Calculated properties

| Compound | Space group | System | Functional | Lowest optical-branch frequency at the BZ center (negative for an imaginary mode) [cm⁻¹] |
|---|---|---|---|---|
| TiCaCl6 | R-3 | - | DFT (LDA) | 82.72 |
| Ag3Au4Zr2 | C2/m | - | PET-MAD-S 1.6 (machine-learned potential) | 48.66 |
| TiMn2NiO6 | R3 | - | DFT-r2SCAN | 158.8 |
| Sn3SeTe2 | I4/mmm | - | DFT-r2SCAN | -75.70 |
| Ga3In3Sb2As4 | P3m1 | - | DFT-PBEsol | 24.01 |
| Al2In | P-3m1 | -2% biaxial strain parallel to (0001) | DFT-PBEsol | 40.27 |
| Zn4Cu4ScYSr2 | C2/m | - | PET-OMat-S (machine-learned potential) | 53.11 |
| Mn8V3Ti | P-4m2 | - | PET-OMat-S (machine-learned potential) | 134.5 |